Calculated properties

With r2SCAN+rVV10, we obtain for the etch step (*Si)2SiCl2 → the surface without it + SiCl2(g) (SiCl2 leaving; once the site has reacted with 1 Cl2) on Si(111), with one Cl on each top Si atom (1.15 nm² cell) (remark: a structure isn't fully relaxed; an adsorbed atom starts beneath the surface; includes the strain of a crowded layer; its electronic state is in doubt) a zero-point correction to the activation barrier of -0.07 eV.
Calculations on the reaction O-GaMe2* + AcOH → O-GaMe(OAc)* + CH4 (co-reactant's ligand exchange; following O-H* + GaMe3 → O-GaMe2* + CH4; the grafted Ga is bonded to one O and one OH of the surface) on (101) face of α-cristobalite (SiO2) bearing 4.9 single silanols (≡Si–OH) per square nanometre (simulation box cross-sectional area: 1.63 nm2) with r2SCAN+rVV10 yield a ZPE contribution to Ea (from the adsorbed state) of -0.10 eV, a zero-point energy of the transition state relative to that of the isolated reactants of -0.08 eV and a ΔZPE (separated reactants → separated products) of -0.04 eV.
Calculations on the etch step (*Ge)3Ge(CH3) + HCl(g) → (*Ge)2GeCl(CH3) + *GeH (HCl breaking the Ge-Ge back bond) on Ge(111) capped by a monolayer of H, one on each topmost Ge (periodic surface cell, 1.25 nm² in area) with r2SCAN+rVV10 yield a ΔE_ZPE for the barrier measured from the adsorbed state of -0.04 eV, a zero-point correction to the apparent activation barrier, measured from the separated reactants of -0.02 eV, a ZPE correction to E_ads before reaction of 0.02 eV and a ΔZPE of reaction (separated reactants → product) of 0.07 eV.
Calculations on the etch step (*N)2(*NH)Si(NH2) + HF(g) → (*N)2SiF(NH2)···*NH2 (HF adding across the Si-N back bond (to *NH), with a neighbouring group of the surface as the proton's relay) on amorphous Si3N4 with NH2 and NH surface densities of 4.3 and 4.3 nm⁻² (reacting Si with initial Si–N 1.71, 1.71, 1.81, 1.85 Å, 1.16 nm² supercell) with r2SCAN+rVV10 (remark: one patch of a glass that a learned potential made; one site of one small amorphous model; the saddle covers only a later part of the step; the surface is metastable, as it has a lower form) yield a zero-point vibrational energy (ZPVE) correction to the barrier height from the adsorbed state of 0.00 eV.